Computed values

formula; symmetry; method; bulk elastic modulus [GPa]
cubic BiInRh; F4̄3m, cubic; MACE-MPA-0 (machine-learned potential); 64
Pd4AuSnAs2; Immm; PET-MAD-S 1.6 (machine-learned potential); 121
rhombohedral Cu₄Ag₂Pt; R3m, rhombohedral; MACE-MPA-0 (machine-learned potential); 126
Mn4Co3Ni; Fmm2; r2SCAN; 301
monoclinic Sn₄Ni₂Ca₃; C2/m, monoclinic; PBEsol; 59
orthorhombic In₂Rh₄VNb₃; Amm2, orthorhombic; PET-MAD-S 1.6 (machine-learned potential); 168
K2CdPbO4; P2/m; PBEsol; 83
orthorhombic SnZn₅Sc₆; Cmmm, orthorhombic; PBEsol; 82